Computed values

Interstitial Pt in 4H-SiC (P63mc) (4H polytype, neutral, 1e20 defects/cm³, averaged over directions) was studied in PBEsol (partly with r2SCAN force constants) + T-matrix and Boltzmann transport (remark: the same calculation in r2SCAN missed its lab check; from a small supercell, whose images affect the defect strongly), where its LTC at room temperature with a 20 nm boundary MFP equals 21.3 W/(m K), its LTC at room temperature with a 100 nm boundary MFP equals 38.8 W/(m K) and its LTC at room temperature with a 1000 nm boundary MFP equals 53.5 W/(m K).